We ran r2SCAN+rVV10 on one NH3 molecule in densified form of amorphous SiO2 (at one cell's bottleneck, in a ring of 10 Si and 10 O atoms, centred 1.52 Å from the nearest atom of the undisturbed glass, closest contact H to O 1.79 Å, at the transition state) (remark: the glass is a bond-switching model; one of the path's saddles is unconfirmed, so the barrier may be too low; a lower path may be missing) and found that its harmonic wavenumber of the guest with the glass held still (highest mode) is 3520 cm-1, its harmonic wavenumber of the guest with the glass held still (2nd highest mode) is 3480 cm-1, its harmonic wavenumber of the guest with the glass held still (3rd highest mode) is 3410 cm-1, its harmonic wavenumber of the guest with the glass held still (4th highest mode) is 1650 cm-1, its harmonic wavenumber of the guest with the glass held still (5th highest mode) is 1610 cm-1 and its harmonic wavenumber of the guest with the glass held still (6th highest mode) is 1370 cm-1.
When one CO molecule in Si27C18O45H54 model of porous organosilicate glass (SiCOH) with two methyls for every three silicon atoms (at one cell's lowest site, centred 3.28 Å from the nearest atom of the undisturbed glass, closest contact C to H 3.03 Å, at rest) is calculated with r2SCAN+rVV10 (remark: the glass is a bond-switching model), the harmonic wavenumber of the guest with the glass held still (highest mode) is 2190 cm-1, the harmonic wavenumber of the guest with the glass held still (2nd highest mode) is 100 cm-1, the harmonic wavenumber of the guest with the glass held still (3rd highest mode) is 80 cm-1, the harmonic wavenumber of the guest with the glass held still (4th highest mode) is 60 cm-1 and the harmonic wavenumber of the guest with the glass held still (5th highest mode) is 40 cm-1.
We ran r2SCAN+rVV10 on one NH3 molecule in Si40O40N18C10H14 model of amorphous SiOCN with 11 at.% hydrogen (at one cell's lowest site, centred 2.33 Å from the nearest atom of the undisturbed glass, closest contact N to Si 2.01 Å, at rest) (remark: the glass is a bond-switching model) and found that its harmonic wavenumber of the guest with the glass held still (7th highest mode) is 770 cm-1, its harmonic wavenumber of the guest with the glass held still (8th highest mode) is 740 cm-1, its harmonic wavenumber of the guest with the glass held still (9th highest mode) is 390 cm-1, its harmonic wavenumber of the guest with the glass held still (10th highest mode) is 230 cm-1, its harmonic wavenumber of the guest with the glass held still (11th highest mode) is 210 cm-1 and its harmonic wavenumber of the guest with the glass held still (12th highest mode) is 190 cm-1.
We ran r2SCAN+rVV10 on one Ar atom in hydrogenated amorphous carbon (a-C:H, 36 at.% H, C96H54 cell) (at one cell's bottleneck, centred 1.46 Å from the nearest atom of the undisturbed glass, closest contact Ar to H 1.93 Å, at the transition state) (remark: the glass is a bond-switching model) and found that its harmonic wavenumber of the guest with the glass held still (highest mode) is 380 cm-1 and its harmonic wavenumber of the guest with the glass held still (2nd highest mode) is 210 cm-1.
When one CH4 molecule in amorphous organosilicate dielectric (SiCOH) with a CH2 bridge fraction of 0.25 (model composition Si32C16O48H32) (at one cell's lowest site, centred 2.9 Å from the nearest atom of the undisturbed glass, closest contact H to H 2.57 Å, at rest) is calculated with r2SCAN+rVV10 (remark: the glass is a bond-switching model), the harmonic wavenumber of the guest with the glass held still (highest mode) is 3120 cm-1, the harmonic wavenumber of the guest with the glass held still (2nd highest mode) is 3120 cm-1, the harmonic wavenumber of the guest with the glass held still (3rd highest mode) is 3110 cm-1, the harmonic wavenumber of the guest with the glass held still (4th highest mode) is 3000 cm-1, the harmonic wavenumber of the guest with the glass held still (5th highest mode) is 1550 cm-1 and the harmonic wavenumber of the guest with the glass held still (6th highest mode) is 1540 cm-1.